| formula | space group | case | method | remark | result |
|---|---|---|---|---|---|
| B$_{2}$CaRh$_{3}$ | P6/mmm, No. 191 | after r2SCAN structural relaxation | HSE06 + Boltzmann transport with a constant relaxation time | the same calculation in r2SCAN missed its lab check on Hall coefficients for a constant mean free path; a component's sign depends on the scattering that is assumed | ordinary R$_{H}$ at 295 K (H ∥ a, low-field limit, negative if electron-like) 5.63 ×10⁻¹⁰ m³/C; low-field ordinary Hall coefficient R$_{H}$ at 295 K for B ∥ c 4.07 ×10⁻¹⁰ m³/C; orientationally averaged weak-field ordinary Hall coefficient at 295 K 5.11 ×10⁻¹⁰ m³/C |
| C2H6 adsorbed on W(110) | - | - | rev-vdW-DF2 | - | change in zero-point energy upon adsorption -0.01 eV; sum of net atomic Bader charges over the adsorbate -0.04 e; work-function difference between the surface with and without the adsorbate, one adsorbate per 1.14 nm² -0.34 eV; highest adsorbate normal-mode frequency (harmonic approximation) 3016 1/cm |